DFT results

rev-vdW-DF2 run on Ru(0001) with 0.25 ML of O in hcp hollows, (2×2), band of the antisymmetric Ru-C stretch of CH bonded to two C and Ru (mixed with the skeletal bend at CH bonded to two C and Ru; 2 modes per cell) at the reacting site after the step RuCp2 → Ru(C5H5)* + C5H5*, 1.0 nm² surface cell (remark: such values missed their lab check in r2SCAN+rVV10; another conformer than in r2SCAN+rVV10; the product may have lower forms) finished: intensity-weighted band centre (harmonic) = 370 cm^-1
GGA-PBEsol run on hydroxylated (-111) face of monoclinic-phase HfO2 with singly coordinated OH at 2.3 nm⁻² and bridging OH at 2.3 nm⁻², band of the antisymmetric deformation of CH3 bonded to Al (2 modes per cell) at the reacting site after the step O-H* + AlMe3 → O-AlMe2* + CH4, 1.3 nm² surface cell (remark: such values missed their lab check in r2SCAN+rVV10; the product may have lower forms) finished: intensity-weighted band centre (harmonic) = 1378 cm^-1
r2SCAN+rVV10 run on α-cristobalite SiO2(101) surface with 4.9 single silanol groups per nm², band of the bend of OH bonded to Hf and O (the higher in wavenumber of 2 such; one mode per cell) at the reacting site after the step O-HfCl3* + H2O2 → O-HfCl2(OOH)* + HCl (earlier: HfCl4 binds at O-H and loses Cl as HCl), 1.6 nm² surface cell (remark: such values missed their lab check in r2SCAN+rVV10; the product may have lower forms) finished: harmonic frequency ω = 1276 cm^-1, ω_harm (D in place of H) = 943 cm^-1
RPBE at r2SCAN's lattice run on zirconium orthosilicate (space group No. 141), complex of the hydrogen interstitial and yttrium at the zirconium position, charge 0, C1 symmetry, local vibrational mode: the highest of 4, mainly a stretch of O-H (remark: the structure may be metastable in r2SCAN; rough, as the stretch pulls hard on its neighbours) finished: harmonic frequency ω = 3061 cm^-1
r2SCAN+rVV10 run on otherwise H-covered 3C-SiC(001)-2×1, band of the bend of SiH bonded to two C and Si (the higher in wavenumber of 2 such; one mode per cell) beside the reacting site before the step C2H2(g) → C2H2* (at the two atoms of one dimer (bare Si and bare Si)), 1.5 nm² cell (remark: less sure, as it couples to atoms that were held) finished: harmonic frequency ω = 735 cm^-1, ω_harm (D in place of H) = 554 cm^-1
r2SCAN+rVV10 run on bare (110)-oriented Cu, gain peak (mostly the antisymmetric deformation of CH3 bonded to N) in the infrared difference spectrum (after less before, reacting groups only, field normal to the surface, 20 cm-1 line width) of the step SiMe3(NMe2) → SiMe3* + NMe2*, 1.1 nm² surface cell (remark: such values missed their lab check in r2SCAN+rVV10; the product may have lower forms) finished: harmonic frequency ω = 1490 cm^-1
GGA-PBEsol run on bare Mo(110), band of the symmetric Si-C stretch of CH3 bonded to Mo and Si (one mode per cell) at the reacting site before the step F* + SiMe3* → SiMe3F (earlier: SiMe3F dissociates at its bond to F), 1.1 nm² cell (remark: such values missed their lab check in r2SCAN+rVV10) finished: harmonic frequency ω = 584 cm^-1
r2SCAN+rVV10 run on hydroxylated m-ZrO2(-111) with 4.5 bridging OH/nm², band of the Hf-O stretch of O bonded to Hf and two Zr (one mode per cell) at the reacting site after the step O-H* + HfCl4 → O-HfCl3* + HCl, 1.3 nm² surface cell (remark: such values missed their lab check in r2SCAN+rVV10; the product may have lower forms) finished: harmonic frequency ω = 652 cm^-1, ω_harm (D in place of H) = 660 cm^-1
PBEsol at r2SCAN's lattice run on zinc(II) oxide, complex of silicon at the zinc position and copper at the zinc position, charge +2, C1 symmetry, local vibrational mode: the 3rd highest of 4, mainly a stretch of O-Si (remark: its lab check passed, but had no case like this) finished: harmonic frequency ω = 783 cm^-1
rev-vdW-DF2 run on Si(100)-(2×1):H with one H bonded to each Si of every dimer, band of the bend of SiH bonded to three Si (6 modes per cell) at the reacting site after the step Si-H* + Hf(OMe)4 → Si-Hf(OMe)3* + MeOH, 1.2 nm² surface cell (remark: the product may have lower forms) finished: intensity-weighted band centre (harmonic) = 597 cm^-1
r2SCAN+rVV10 run on β-Si3N4(0001) with 6.0 NH2/nm² and 6.0 NH/nm², band of the rock of CH2 bonded to C and N (mixed with the rock of CH3 bonded to C; the lower in wavenumber of 2 such; one mode per cell) at the reacting site after the step N-Hf(NH2)(NEtMe)2* + NH3 → N-Hf(NH2)2(NEtMe)* + HNEtMe (earlier: Hf(NEtMe)4 binds at N-H and loses NEtMe as HNEtMe, then NH3 replaces the grafted group's NEtMe with NH2, releasing HNEtMe), 1.5 nm² surface cell (remark: such values missed their lab check in r2SCAN+rVV10; the product may have lower forms) finished: harmonic frequency ω = 798 cm^-1, ω_harm (D in place of H) = 587 cm^-1
rev-vdW-DF2 run on amorphous InGaZnO4 surface carrying 6.9 × 10¹⁴ OH/cm², band of the antisymmetric Mo-O stretch of O bonded to Mo (one mode per cell) at the reacting site after the step O-H* + MoO2Cl2 → O-MoO2Cl* + HCl, 1.2 nm² surface cell (remark: such values missed their lab check in r2SCAN+rVV10; one small patch, and a learned potential made the glass; the product may have lower forms) finished: harmonic frequency ω = 909 cm^-1
rev-vdW-DF2 run on (NH2 + H)/AlN(10-10) at full coverage (one NH2 atop each surface Al, one H atop each surface N), band of the N-H stretch of hydrogen-bonded NH bonded to three Al (one mode per cell) at the reacting site after the step N-H* + N-Hf(NH2)3* → (N)2Hf(NH2)2* + NH3 (earlier: HfCl4 binds at N-H and loses Cl as HCl, then NH3 replaces the grafted group's Cl with NH2, releasing HCl (three times)), 0.9 nm² surface cell (remark: the product may have lower forms) finished: harmonic frequency ω = 3036 cm^-1
rev-vdW-DF2 run on bare (111)-oriented Rh, band of the symmetric Rh-O stretch of O bonded to C and three Rh (mixed with the motion of the slab's own bonds; skeletal bend at Rh bonded to O and 9 Rh; one mode per cell) at the reacting site before the step OMe* → O* + CH3* (earlier: OMe is adsorbed alone), 1.0 nm² surface cell (remark: such values missed their lab check in r2SCAN+rVV10) finished: harmonic frequency ω = 319 cm^-1
GGA-PBEsol run on amorphous Al2O3 surface carrying 7.2 × 10¹⁴ OH/cm², band of the O-H stretch of hydrogen-bonded OH bonded to two Al (the lower in wavenumber of 2 such; one mode per cell), 1.1 nm² surface cell (remark: such values missed their lab check in r2SCAN+rVV10; one small patch, and a learned potential made the glass) finished: harmonic frequency ω = 3128 cm^-1
r2SCAN+rVV10 run on Si0.5Ge0.5(100) with OH on the Si atom and H on the Ge atom of every dimer, alternating sides along the row, band of the antisymmetric Si-C stretch of CH3 bonded to Si (mixed with the rock of CH3 bonded to Si; 2 modes per cell) at the reacting site after the step O-H* + SiMe3(NMe2) → O-SiMe3* + HNMe2, 1.2 nm² surface cell (remark: one random arrangement of the alloy; the product may have lower forms) finished: intensity-weighted band centre (harmonic) = 703 cm^-1
r2SCAN+rVV10 run on bare Al(111), band of the rock of CH2 bonded to C and Ru (mixed with the rock of CH3 bonded to C; C-C stretch of CH3 bonded to C; the higher in wavenumber of 2 such; one mode per cell) at the reacting site after the step Ru(dmbd)(CO)3 → Ru(dmbd)(CO)2* + CO* (dmbd = 2,3-dimethylbutadiene), 1.1 nm² cell (remark: such values missed their lab check in r2SCAN+rVV10; the product may have lower forms) finished: harmonic frequency ω = 1204 cm^-1
rev-vdW-DF2 run on bare (111)-oriented Ir, band of the Ir-O stretch of O bonded to C and Ir (one mode per cell) at the reacting site before the step OMe* + H* → MeOH (earlier: MeOH dissociates at a bond to H), 1.0 nm² surface cell (remark: such values missed their lab check in r2SCAN+rVV10) finished: harmonic frequency ω = 488 cm^-1
HSE06 at r2SCAN's lattice run on beta-gallium(III) oxide, complex of silicon at the gallium position and lithium at the gallium position, charge 0, at a 4-fold site of Ga, C1 symmetry, local vibrational mode: the 2nd highest of 3, mainly a stretch of O-Si (remark: its lab check passed, but had no case like this) finished: harmonic frequency ω = 870 cm^-1
HSE06 at r2SCAN's lattice run on gallium(III) nitride, complex of phosphorus at the nitrogen position and iron at the gallium position, charge -1, Cs symmetry, local vibrational mode: the 3rd highest of 3, in a phonon gap (remark: its lab check passed, but had no case like this) finished: harmonic frequency ω = 452 cm^-1
r2SCAN+rVV10 run on (OH + H)/GaAs(110) at full coverage (one OH atop each surface Ga, one H atop each surface As), gain peak (mostly the O-H stretch of OH bonded to Ga; the lower in wavenumber of 2 such) in the infrared difference spectrum (after less before, reacting groups only, field normal to the surface, 20 cm-1 line width) of the step O-H* + MoO2Cl2 → O-MoO2Cl* + HCl, 1.4 nm² surface cell (remark: the product may have lower forms) finished: harmonic frequency ω = 3760 cm^-1
rev-vdW-DF2 run on adsorbate-free Si0.75Ge0.25(001)-2×1, band of the antisymmetric As-H stretch of AsH2 bonded to Si (one mode per cell) at the reacting site after the step AsH3(g) → AsH2* + H* (at the two atoms of one dimer (bare Si and bare Si)), 2.4 nm² surface cell (remark: the product may have lower forms) finished: harmonic frequency ω = 2055 cm^-1